Simulation summary

r2SCAN predicts that the (100) orthorhombic CoAuSi2 surface (space group Pmn2_1, #31) (7.0 Å slab) has a N(E) within ~0.2 eV of E_F of 0.409 states/eV per atom.
PBEsol gives orthorhombic Ru5Pt (space group Pmmn, #59) a N(E) within ~0.4 eV of E_F of 0.925 states/eV per atom.
PET-OMat-S (machine-learned potential) gives a neutral W-on-Ge antisite defect in tetragonal tungsten digermanide (space group I4/mmm, #139) (27-atom supercell, W-rich conditions) a formation enthalpy of 1.93 eV.
WC predicts that orthorhombic Hf2Ta2WC5 (space group Imm2, #44) has a N(E) within ~0.4 eV of E_F of 0.297 states/eV per atom.